Simulation summary

Ag2CdSiS4 (Pmn21) / AM05 / orientationally averaged effective hole mass (harmonic average): 0.911 m₀
Zr5VC2N4 (P-6m2) / r²SCAN / mean atomic volume: 11.8 Å³/atom
ordered ScSe<sub>0.5</sub>Te<sub>0.5</sub> (R-3m) / HSE06 / E<sub>f</sub>: -1.52 eV per atom
columbite titania / revM06 / calculated lowest direct bandgap: 6.356 eV [lab value: TiO2 (anatase, I41/amd): smallest direct gap 3.5 eV]
ordered Cs<sub>0.5</sub>Rb<sub>2.5</sub>AuC<sub>4</sub>N<sub>4</sub> (P1) / HISS+SOC (remark: doubtful: the cell isn't fully relaxed) / mean atomic volume: 23.4 Å³/atom
SnGeBi<sub>2</sub>S<sub>5</sub> (R3m) / rVV10 (remark: doubtful) / cell length c: 50.07 angstrom
Hg2InAlI4 (P1), +0.75% biaxial strain in the (001) plane / HSE06 / calculated E<sub>gap</sub>: 2.58 eV
Au2Ag (I4/mmm) / AM05 / electronic DOS in a window of about ±0.2 eV centered on the Fermi energy: 0.283 states/eV per atom / mean Fermi velocity ⟨v<sub>F</sub>⟩: 11.90 10⁵ m/s
AgRuGa (Pmmm) / HSE06 / lowest q = 0 optical phonon frequency ν<sub>opt</sub> (minus sign if imaginary): 66.31 1/cm
Ti<sub>4</sub>ZrMo<sub>3</sub>C<sub>4</sub> (R3m) / PET-MAD-S 1.6 (machine-learned potential) (remark: doubtful: the cell is unstable against strain in DFT) / compression modulus: 177 GPa
chalcopyrite silver aluminum disulfide, at 1.5 gigapascals / AM05 / static dielectric constant: 8.1
MnCuPtAu (Pmmm) / PBEsol / electronic DOS in a window of about ±0.4 eV centered on the Fermi energy: 0.289 states/eV per atom / VRH shear modulus G: 68.44 GPa / Hill Young's modulus E<sub>H</sub>: 182.7 GPa / max. Γ phonon freq. (computed cell): 243.2 1/cm / largest local spin magnetic moment μ<sub>spin</sub>: 3.927 μB / ν<sub>H</sub>: 0.335
HfCu<sub>2</sub> (P6/mmm), (0001) plane strained biaxially by +0.75% / HSE06 / mean atomic volume: 15.3 Å³/atom
La2Zn3Ge (Pmm2) / HSE06 / electronic DOS in a window of about ±0.2 eV centered on the Fermi energy: 0.685 states/eV per atom
TaPdGe2 (P4/nmm) / PBEsol / compression modulus: 169 GPa
Ta2CO (P3m1) / PBEsol / compression modulus: 222 GPa